Formula  Space group  observed  Functional  E$_{form}$ [eV atom⁻¹]
Ag15Sn7TcBSe8S16  P1  -  r2SCAN+rVV10  -0.25
lead(IV) oxide  P$\bar{1}$, no. 2  PbO2 (tetragonal, P42/mnm): formation enthalpy = -276.6 kJ/mol (293 K)  r²SCAN  -0.89
sodium monophosphide  P2$_1$2$_1$2$_1$, no. 19  -  r²SCAN  -0.52
Sc$_2$Te$_2$Se  R$\bar{3}$m, no. 166  -  r²SCAN  -1.54
Cd5(SH)S4Cl  Pm  -  HSE06+D3  -0.73
BeCaSi$_2$S$_6$  P1, no. 1  -  r2SCAN+rVV10  -1.12
Al$_2$Ru$_3$Te  P4/nmm, no. 129  -  r²SCAN  -0.38
Sn$_5$PbZn$_{12}$Si$_6$P$_{24}$  C2, no. 5  -  r2SCANh  -0.33
HgNb$_3$  P4/nmm, no. 129  -  r²SCAN  0.08
ordered In$_{0.5}$Al$_{0.5}$P  Pmc2$_1$, no. 26  -  r²SCAN  -0.55
Fe3Al2Si3  P-1  -  r2SCAN+rVV10  -0.31
Pt$_6$Cu$_5$LiO$_{12}$  P2/m, no. 10  -  r²SCAN  -0.75
Hg2OsO6  P42/mnm  -  r²SCAN  -0.56
AlZnPd$_2$  Fm$\bar{3}$m, no. 225  -  r²SCAN  -0.75
Sr$_{20}$Ge$_{11}$  Amm2, no. 38  -  r²SCAN  -0.62
SnGeO$_3$  P$\bar{3}$1m, no. 162  -  r²SCAN  -1.66
In$_4$CdLi$_4$Se$_5$S$_4$  P$\bar{1}$, no. 2  -  r2SCAN+rVV10  -0.98
GaMo$_2$B$_2$  Pmmn, no. 59  -  r²SCAN  -0.39
Tl3PaF8  Pm-3m  -  PBE0  -2.98
Bi$_4$Ag$_3$CaBa$_8$O$_{24}$  Pm$\bar{3}$m, no. 221  -  r2SCAN+rVV10  -1.88
Pb$_3$Pd$_5$  Cmcm, no. 63  -  r²SCAN  -0.26
ordered ZnTe$_{0.2}$S$_{0.8}$  I$\bar{4}$, no. 82  -  r²SCAN  -0.87
Co$_2$HfScSi$_2$  Pmn2$_1$, no. 31  -  r²SCAN  -0.80
malayaite (SnCaSiO$_5$)  -  -  r²SCAN  -2.75